Simulation summary

Q: What does HSE give for hexagonal Nb4ZnAlC2 (P-6m2, #187)?
A: The N(E) within ~0.4 eV of E_F is 0.357 states/eV per atom.

Q: What does GGA-PBEsol give for substitutional antimony on the lead site (9-fold site) in hexagonal Th5Pb4 (P6_3/mcm, #193) (substitution level 1/16)?
A: The N(E) within ~0.4 eV of E_F is 0.865 states/eV per atom.

Q: What does r2SCAN+D3(BJ) give for a neutral Bi interstitial in Ti6Bi2N (P-3m1) (27-atom cell)?
A: The N(E) within ~0.4 eV of E_F is 0.762 states/eV per atom.

Task: estimate the vdW-DF3-opt1 result for monoclinic Hf2FeSi2 (C2/m, #12).
Answer: N(E) within ~0.4 eV of E_F 0.567 states/eV per atom

Q: What does MS-PBEl give for a neutral Nb vacancy in NbMoN (P3m1) (27-atom cell)?
A: The N(E) within ~0.4 eV of E_F is 0.482 states/eV per atom.

Q: What does WC give for tetragonal HfZrPtAu (P4mm, #99)?
A: The N(E) within ~0.4 eV of E_F is 0.727 states/eV per atom.

Task: estimate the r²SCAN result for palladium at a substitutional site in fcc Ru (substitution level 1/27).
Answer: N(E) within ~0.4 eV of E_F 1.006 states/eV per atom

Q: What does OFR2 give for a neutral Mg-on-Al antisite in MgInAl (I4mm) (27-atom cell)?
A: The N(E) within ~0.4 eV of E_F is 0.438 states/eV per atom.

Q: What does rev-vdW-DF2 give for the neutral molybdenum vacancy (next to 3 S and 3 Se) in trigonal TaMoS3Se (P3m1, #156) (36-atom supercell)?
A: The N(E) within ~0.4 eV of E_F is 0.522 states/eV per atom.

Task: estimate the LDA result for a neutral ruthenium-on-tungsten antisite (site 3 of 3) in orthorhombic Ta6W5Ru (Immm, #71) (24-atom supercell).
Answer: N(E) within ~0.4 eV of E_F 0.502 states/eV per atom

Task: estimate the LDA result for substitutional tungsten on the titanium site in hexagonal Ti2GaN (P6_3/mmc, #194) (substitution level 1/16).
Answer: N(E) within ~0.4 eV of E_F 0.439 states/eV per atom

Task: estimate the MS1 result for trigonal NbW3S5Te3 (P3m1, #156).
Answer: N(E) within ~0.4 eV of E_F 0.280 states/eV per atom

Task: estimate the HISS result for Au substituting for Ru in L12 NbRu3 (Pm-3m) (1 in 24).
Answer: N(E) within ~0.4 eV of E_F 0.739 states/eV per atom

Q: What does GGA-PBEsol give for a neutral magnesium-on-bismuth antisite in cubic Mg6Bi2N (Fm-3m, #225) (36-atom supercell)?
A: The N(E) within ~0.4 eV of E_F is 0.226 states/eV per atom.

Task: estimate the HSE result for hexagonal Ta4NbVN6 (P-6, #174).
Answer: N(E) within ~0.4 eV of E_F 0.101 states/eV per atom

Task: estimate the GGA-PBEsol result for a neutral hydrogen interstitial defect in orthorhombic CoCrFeO4 (Imma, #74) (28-atom supercell) (remark: not the ground state).
Answer: N(E) within ~0.4 eV of E_F 0.508 states/eV per atom, spin polarization P close to the Fermi level -54.06 %, total spin magnetic moment of the cell 27 μB and highest spin magnetic moment among all atomic sites 3.263 μB